With HSE06, we obtain for an O vacancy with added 2 H near the interface of La-doped HfO2/SiO2 on Si(001) (0.2 Å into the amorphous HfO2 from interface 2, the first interface of SiO2 with HfO2) (remark: one site in one model; this method missed its lab check) an isotropic hyperfine coupling constant A_iso of the 177Hf nucleus with the most spin density, charge state +1 of 94.5 MHz.

Calculations on an O vacancy near the interface of HfO2 on GaAs(110) (4.2 Å into the amorphous HfO2 from interface 1, the upper (110) face of GaAs against HfO2, at a site bonded to 4 Hf) with HSE06 (remark: one site in one model; this method missed its lab check) yield an isotropic hyperfine coupling constant A_iso of the 177Hf nucleus with the most spin density, charge state -1 of 199.1 MHz.